First-principles data

Within DFT (PBEsol), PbBiO2F (P21/m, #11) is found to have an ε(0) of 24.6.

Within sX-LDA, LiLaPtSn (F-43m) is found to have a calculated bandgap energy of 0.32 eV.

rock-salt YP (Fm-3m, #225) was studied in DFT (PBEsol), where its arithmetic mean of the Voigt and Reuss shear moduli equals 62.84 GPa, its isotropic Young's modulus in the Voigt–Reuss–Hill (VRH) scheme equals 153.5 GPa, its stiffness matrix element C11 equals 221.0 GPa, its stiffness matrix element C12 equals 27.19 GPa, its stiffness matrix element C44 equals 46.69 GPa and its ω_max(Γ) of the simulation cell equals 288.8 1/cm.

NbIr2 (I4/mmm, #139) was studied in DFT (PBEsol) (remark: doubtful: the cell is unstable against strain in DFT), where its stiffness matrix element C11 equals 244.6 GPa, its stiffness matrix element C12 equals 383.6 GPa, its stiffness matrix element C13 equals 218.7 GPa, its stiffness matrix element C33 equals 462.1 GPa and its stiffness matrix element C44 equals 93.02 GPa.